Task: estimate the r²SCAN+rVV10 result for KN$_{3}$H$_{8}$ (C222$_{1}$).
Answer: first-neighbor distance r(N–H) 1.02 Å and first-neighbor distance r(K–N) 2.77 Å

Q: What does DFT (r2SCAN) give for Ti3WAl (C2/m)?
A: The smallest tungsten–tungsten separation d$_{min}$ is 2.64 Å, the first-neighbor distance r(Ti–W) is 2.69 Å and the smallest aluminum–aluminum separation d$_{min}$ is 2.70 Å.